* CaCuAsF in P4/nmm, on the lattice of SrCuAsF: TM density of states N(E) averaged over approximately E$_F$ ± 0.2 eV 0.433 states/eV per atom
* tetragonal MoGd$_2$O$_6$ in I$\bar{4}$2m: PET-OMat-S (machine-learned potential) C$_{44}$ 35.29 GPa, Poisson's ratio ν$_H$ in the Hill approximation 0.342, polycrystalline P-wave velocity 5.185 km s⁻¹, isotropic aggregate V$_S$ 2.542 km s⁻¹, elastic Debye temperature θ$_D$ 344.3 K
* monoclinic C$_{16}$H$_{28}$N$_2$O$_2$Hg in C2: HSE06+D3 calculated band gap 3.79 eV
* tetragonal InAg$_8$ in I4/mmm: PET-MAD-S 1.6 (machine-learned potential) E$_{form}$ -0.01 eV per atom
* monoclinic Ag$_4$Ge$_2$S$_4$TeSe in Cm, +2% (001) biaxial strain, out-of-plane dimension fixed: HSE calculated minimum direct band gap 1.384 eV
* trigonal Ni$_2$TaP$_2$ in P$\bar{3}$m1: optPBE-vdW volume 13.9 A^3/atom
* hexagonal CdCN$_2$ (cadmium cyanamide) in P6$_3$/mmc: DFT-LDA calculated minimum direct band gap 1.948 eV
* hexagonal LuPo (lutetium polonide) in P6$_3$/mmc: r²SCAN+rVV10 (remark: doubtful) Fermi velocity averaged over the Fermi surface 4.364 10⁵ m/s